First-principles data

formula, symmetry, system, functional, remark, principal ¹⁷O hyperfine value (smallest in size) [MHz], principal ¹⁷O hyperfine value (middle in size) [MHz], principal ¹⁷O hyperfine value (largest in size) [MHz], core-polarization part of the isotropic ¹⁷O hyperfine coupling [MHz]
monoclinic ZrO2, P21/c, "Ge on Zr's site next to Si on Zr's site, charge -1, spin 1/2, about C1 symmetry, nucleus: O with 1 Ge at 1.85 Å and 2 Zr at 2.07 to 2.17 Å, 1.85 Å from the atom with the most spin", HSE06, this charge is never the stable one, -38.2, -38.4, -81.8, 11.3
HfZrO4, Pc, "Ga on Hf's site next to interstitial H, polar orthorhombic phase, Hf and Zr in alternate (001) planes, charge +1, spin 1/2, about C1 symmetry, nucleus: O with 1 Hf at 2.02 Å, 1 Zr at 2.14 Å and 1 O at 2.27 Å, with the most spin", HSE06, "a lower, rearranged state exists", 46.5, 48.2, -229, 79.5